Computed values

In the lab, NbN (δ, cubic, Fm-3m) shows a band gap of 0 eV (a metal, no gap). hybrid DFT (HSE06) gives WC-type niobium nitride a computed band gap of 0.00 eV.
DFT (r2SCAN) predicts that ZrTiNb2N5 (Cm) has a formation energy of -1.47 eV atom⁻¹.
DFT (r2SCAN) gives trigonal Co₂Cu₂NiPt₄ (P3̄m1) a maximum on-site magnetic moment of 2.15 Bohr magnetons, a magnetization of 0.00 T, a spin polarization ratio at the Fermi energy (absolute value) of 0.00 % and an energy advantage of parallel spin alignment over the best alternative arrangement of -9 meV per magnetic atom.
r2SCAN+U predicts that AlTi3O8 (P2/m) has a bulk modulus of 224 GPa.
DFT (PBEsol) gives the (01-16) surface of Ta8Pt2C7 (P-3m1) an E_surf of 1.82 J/m2.
r2SCAN+rVV10 gives the (001) facet of monoclinic NiPr₃Te (P2₁/m) (no spin) an E_surf of 0.87 J/m2.
r2SCAN+rVV10 gives the (911̄) facet of monoclinic Ag₂AuIn₃O₆ (C2/m) an E_surf of 1.23 J/m2.
hybrid DFT (HSE06) predicts that trigonal Ni₆O₉Sc₂ (P3̄1m) has a formation energy of -2.09 eV atom⁻¹.